otherwise H-terminated Si(001)-2×1, band of the antisymmetric deformation of SnH3 bonded to Ge (2 modes per cell) at the reacting site after the step SnH4(g) → SnH3* + H* (at the two atoms of one dimer (bare Ge and bare Ge)), cell covering 2.4 square nanometres; rev-vdW-DF2 (remark: not checked against measurements; the product may have lower forms); per-cell infrared absorption intensity for light polarized normal to the surface 6.5 km/mol
3C-SiC (space group F-43m) doped with 1.5×10²¹ cm⁻³ Te occupying 3.12% of the C sites, without spin-orbit coupling, periodic arrangement of neutral dopant atoms, undoped bulk r2SCAN cell dimensions; HSE06 on r²SCAN geometries (remark: not checked against measurements); spectral weight of the band crossing E<sub>F</sub> after unfolding 56 %; tellurium admixture in the band at the Fermi energy 5.6 %; Fermi-surface band character from the original atom on the dopant site, before substitution 0.9 %
gas-phase dissociative electron attachment e⁻ + AuMe(N2) → AuMe⁻ + N2; r²SCAN-D4//ωB97X-D3(BJ) (remark: not checked against measurements); thermochemical onset at 0 K 0.08 eV
rutile-structured TiO<sub>2</sub> with Ti-site Ce substitution (3 in 8 f.u.), single SQS, zero stress, space group C2, ideal rutile axes with a ≤ b; r²SCAN+rVV10 (remark: this method missed its lab check; the cell is polar, so this may be a frozen ferroelectric's response; undoped rutile TiO2 comes out much too soft); soft-mode frequency (E ∥ a) 66 1/cm; soft-mode frequency along the b axis 66 1/cm; soft phonon frequency for polarization along c 108 1/cm; ratio of the soft-mode dielectric strength to the ionic permittivity along a 0.13; soft-mode fraction of the ionic dielectric tensor component ε<sub>ion</sub>,bb 0.13; soft-mode share of the c-axis lattice permittivity 0.20
*AlH<sub>3</sub>Cl + *TaCl<sub>4</sub> → *TaHCl<sub>4</sub> + *AlH<sub>2</sub>Cl on Al-terminated Al<sub>3</sub>Ta(110); optB88-vdW//rev-vdW-DF2 (remark: this method puts whole depositions too far uphill; the program warned about an electronic state); reaction energy for separately adsorbed reactants and products 0.18 eV
non-polar orthorhombic (Pbcn) HfO2 with Ce on 12.5% of the cation sites, with the dopants clustered on neighbouring sites, stress-free, Hf28Ce4O64 cell; HSE06 on r²SCAN+rVV10 geometries (remark: not checked against measurements); E − E_Pca2_1 4.6 meV per formula unit
near-interface Si DB (back bonds to 2 Si + 1 O) in HfO<sub>2</sub>/SiO<sub>2</sub>/Si(001) model 2, 0.5 Å into the Si from interface 1, the upper (001) face of Si against SiO2, total charge +1, reaction: Si-H + H on an anion → bare Si + H2; HISS (remark: one path at one site in one model; the reactants have a lower arrangement; the same calculation in HSE06 missed its lab check); initial-state energy relative to the isolated neutral dangling bond, gas-phase H<sub>2</sub> and a hole at the Si valence-band maximum -0.62 eV
hydroxylated (-111) face of monoclinic-phase HfO<sub>2</sub> bearing 2.3 terminal and 2.3 bridging OH groups per square nanometer, O atom (bonded to C; accepting an H bond from O; one of 2 alike) of intact adsorbed Mo(CO)6, at a coverage of 0.76/nm²; r²SCAN ΔSCF on r²SCAN+rVV10 geometries (remark: its lab check passed, but had no case like this; a bond of the surface opens); binding energy E<sub>b</sub> of the oxygen 1s level with respect to the vacuum level of the surface without adsorbates (calibrated to one measured line) 538.38 eV; O 1s core-level shift with respect to the substrate line 3.17 eV; O 1s initial-state shift vs. the substrate line 2.65 eV; O 1s final-state shift vs. the substrate line 0.52 eV